1. CsNaPbF6 (P312), neutral F interstitial, 27-atom cell: r2SCAN+rVV10 total spin moment ms of the cell 1 μB, largest on-site spin moment 0.501 μB
2. SrSnO3 (strontium stannate) (Imma), P-for-O substitution (P(O)) (4-fold site), 16.7% P: LDA total spin moment ms of the cell 0.935 μB, largest on-site spin moment 0.266 μB
3. brownmillerite-type dicalcium aluminate, Ge-for-Al substitution (Ge(Al)) (4-fold site), 1 in 8: LDA total spin moment ms of the cell 1 μB, largest on-site spin moment 0.549 μB
4. SnCr2Te4 (I41/amd), neutral Te vacancy (V(Te)), 28-atom cell: MS0 (remark: doubtful: the moment doesn't fit the electron count, so bands are partly filled on this k-mesh) total spin moment ms of the cell 27.18 μB, largest on-site spin moment 3.706 μB
5. RbLiCrO4 (P31c), neutral Li vacancy (V(Li)), 42-atom cell: r2SCAN+rVV10 total spin moment ms of the cell 1 μB, largest on-site spin moment 0.071 μB
6. Ba2ZrPdO6 (Fm-3m), neutral Zr vacancy (V(Zr)), 40-atom cell: PBEsol total spin moment ms of the cell 4 μB, largest on-site spin moment 0.386 μB
7. Cu3NbS3Se (R3m), Co-for-Cu substitution (Co(Cu)), 1 in 12: WC total spin moment ms of the cell 2 μB, largest on-site spin moment 1.691 μB
8. Ni3Si (Pm-3m), Na substituting for Si, 1 in 8: HSE06 (remark: doubtful) total spin moment ms of the cell 5.863 μB
9. RbCaVCl6 (P312), neutral Ca self-interstitial (Ca(i)), 27-atom cell: AM05 total spin moment ms of the cell 8 μB, largest on-site spin moment 2.428 μB
10. In6GaPAs6 (Cm), Sn-for-As substitution (Sn(As)) (site 2 of 6), 1 in 18: LDA (remark: doubtful) total spin moment ms of the cell 0.001 μB, largest on-site spin moment 0.000 μB
11. Sr4HfO6 (R-3c), neutral H interstitial (H(i)), 44-atom cell: r2SCAN (remark: doubtful) total spin moment ms of the cell 0.988 μB
12. Ta2VO6 (P42/mnm), S-for-O substitution (S(O)) (site 2 of 2), 1 in 24: r2SCAN (remark: not the ground state) total spin moment ms of the cell 12 μB, largest on-site spin moment 2.263 μB